Simulation summary

r2SCAN meta-GGA gives cubic RbBa$_3$S$_4$ (space group Pm-3m) an E$_f$ of -1.92 eV/atom. r2SCAN meta-GGA predicts that orthorhombic Li$_2$Ca(O$_2$)$_2$ (space group Pnnm) has a high-frequency dielectric constant of 2.86, a min ω$_{opt}$(Γ) of 93 cm^-1 and a frequency of the highest optical mode at the Γ point (LO–TO splitting included) of 909 cm^-1. HSE06 hybrid DFT predicts that Ba2AcSbO6 (space group R-3) has a calculated electronic band gap of 5.49 eV. r2SCAN+rVV10 gives cubic ordered Ba$_{0.5}$Sr$_{0.5}$Bi$_3$ (space group Fm-3m) a crystal density of 9.46 g/cm³, a signed distance to the hull of all other phases (positive above) of 47 meV/atom, a cohesive energy per atom of 2.96 eV/atom and an electronic DOS g(E$_F$) of 0.50 per eV per atom. r2SCAN meta-GGA gives delafossite LuAgO$_2$ a m*$_{DOS}$,e of 0.59 mₑ, an electron effective mass in the lightest direction of 0.32 mₑ, a largest principal value of the conduction-band effective mass tensor of 0.83 mₑ, an energy separation to the next conduction band at the CBM of 4.19 eV, a hole density-of-states effective mass of 4.37 mₑ and a hole effective mass in the lightest direction of 0.93 mₑ. r2SCAN meta-GGA predicts that orthorhombic Rb$_3$Au$_7$ (space group Cmmm) has a calculated electronic band gap of 0.00 eV. r2SCAN meta-GGA gives tetragonal LaBiOS$_2$ (space group P4/nmm) a total magnetic moment per atom of 0.00 μ_B/atom. r2SCAN+rVV10 gives trigonal PbMnTeI$_2$ (space group P3m1) a splitting between the top two valence bands at the VBM of 0.35 eV, a minimum interband spacing to the next-higher band over near-edge electron states of 0.42 eV and a minimum splitting between the top two valence bands near the VBM of 0.22 eV.